First-principles data

## ZrY₂N₃ (P-3m1)
r²SCAN results
elongation of the equilibrium crystal shape: 1.01
particle flatness (Wulff model): 1
area fraction of the dominant facet family in the Wulff shape: 100 %
Wulff-averaged surface energy: 1.274 J m-2
formation energy of a 5 nm nanoparticle: -1.808 eV/atom
Wulff shape sphericity Ψ: 0.81

## Ti₇Ni₁₆SiO₃₂ (P-43m)
HSE results
formation enthalpy: -2.2 eV/atom

## Cu₆CaGe₂ (I4/mmm)
r2SCAN+rVV10 results
formation enthalpy: -0.2 eV/atom

## Al₄Fe₉La₆As (I4/mcm)
r²SCAN results
K_0: 63 GPa